Within transition-state theory on RPBE//r²SCAN+rVV10, the reaction O-Zr(NEtMe)3* + H2 → O-ZrH(NEtMe)2* + HNEtMe (co-reactant's ligand exchange; following O-H* + Zr(NEtMe)4 → O-Zr(NEtMe)3* + HNEtMe; the grafted Zr is bonded to one O and one OH of the surface) on α-cristobalite SiO2(101) with a single-silanol surface concentration of 4.9 × 10¹⁴ cm⁻² (1.63 nm² supercell) (remark: r2SCAN+rVV10 missed its lab check on barriers; a barrierless path may exist) is found to have a log10 of the number of barrier crossings per second per free site from the gas at 1 Torr and 100 °C of -10.9, a log10 of the number of barrier crossings per second per free site from the gas at 1 Torr and 200 °C of -7.8, a log10 of the number of barrier crossings per second per free site from the gas at 1 Torr and 300 °C of -5.7 and a log10 of the number of barrier crossings per second per free site from the gas at 1 Torr and 400 °C of -4.3.

Within transition-state theory on RPBE//r²SCAN+rVV10, the reaction SiHCl3(g) → SiCl3* + H* (dissociative adsorption) at two top atoms that face each other across a trough (bare Si and bare Si) on otherwise H-passivated Si(110) surface (1.25 nm² surface cell) (remark: r2SCAN+rVV10 missed its lab check on barriers) is found to have a log10 of the number of barrier crossings per second per free site from the gas at 1 Torr, 400 °C of -3.0, a log10 of the number of barrier crossings per second per free site from the gas at 1 Torr, 600 °C of -1.8, a log10 of the number of barrier crossings per second per free site from the gas at 1 Torr, 800 °C of -1.0 and a log10 of the number of barrier crossings per second per free site from the gas at 1 Torr, 1000 °C of -0.4.